Simulation summary

BaCu2P2 [I4/mmm] was studied in PET-OMAD-S (machine-learned potential), where its bulk modulus equals 67 GPa. ordered Ga0.2Al0.8P [R3m, no. 160] was studied in DFT (r2SCAN) (remark: without LO-TO splitting), where its highest-frequency Γ mode without LO–TO splitting equals 481 cm⁻¹. Within DFT (r2SCAN), CuAgHgGeSe3Te [P1] is found to have a volume per atom of 26.1 Å³/atom. Within DFT (r2SCAN), RhPt3Zn4 [P4/mmm, no. 123] is found to have a lattice constant a of 4.276 Å, a c of 6.062 Å, a mass density of 14.23 g/cm^3, a mean nearest-neighbour distance of 2.613 Å, a minimum distance from Zn to its nearest neighbors of 2.605 Å and a maximum first-shell bond length around zinc of 3.085 Å. Within DFT (r2SCAN), FeIr4 [I4/m, no. 87] (remark: not the ground state) is found to have a density of states within about 0.4 eV of the Fermi energy of 0.781 states/eV per atom, a spin polarisation in the vicinity of the Fermi level of -2.41 % and a maximum site-projected spin moment of 3.248 μ_B. Nb4AlSiN2 [P-6m2, no. 187] was studied in DFT-PBEsol, where its bulk modulus equals 214 GPa. Within r²SCAN+D3(BJ), SiN2 [Pa-3] (+1.5% uniaxial strain along [110]) is found to have a volume per atom of 7.3 Å³/atom. InGaNAs [R3m, no. 160] (-1% biaxial strain in the (0001) plane) was studied in hybrid DFT (HSE06), where its volume per atom equals 18.8 Å³/atom. Within DFT (r2SCAN), Mg2ZnAs2 [P3m1] is found to have a ΔHf of -0.61 eV atom⁻¹. Within DFT-PBEsol, LaNiAl4Ge2 [R-3m, no. 166] is found to have a volume per atom of 19.2 Å³/atom. Pb6ZnSe7 [I4/mmm, no. 139] was studied in hybrid DFT (HSE06), where its electron effective mass m* equals 0.19 m_e. δ-hafnium(III) nitride (+3.6% shear strain between [001] and [110]) was studied in DFT (r2SCAN), where its lowest q = 0 optical phonon frequency ν_opt (minus sign if imaginary) equals 489.1 cm⁻¹. K2TaBiO6 [Fm-3m] was studied in DFT (LDA) (remark: without LO-TO splitting), where its highest-frequency Γ mode without LO–TO splitting equals 856 cm⁻¹. skippenite (Bi2Se2Te) [R-3m] (-1.5% biaxial strain in the (0001) plane) was studied in PET-OMat-S+D3(BJ) (machine-learned potential), where its E(ε) − E(0) equals 2.502 meV/atom and its ⟨σ∥⟩ (tension positive) equals -0.948 GPa. Within hybrid DFT (HSE06), Zn2Sn2Sb3P [C2, no. 5] is found to have an electron effective mass m* of 0.04 m_e. Within hybrid DFT (HSE06), Sc3Pt2Mg [P4/mmm, no. 123] is found to have a calculated bandgap energy of 0.00 eV.